Computed values

At the rev-vdW-DF2//r²SCAN+rVV10 level, the reaction La(acnac)* + F* + Hacnac(g) → La(acnac)2* + HF(g) (acnac = 4-iminopent-2-en-2-olate) at a top La atom (originally bonded to 9 F) on (0001)-oriented LaF3 surface (1.33 nm² surface cell) (remark: not checked against measurements; a state may be metastable) shows a ΔE_rxn for the ligand-uptake step of 0.60 eV.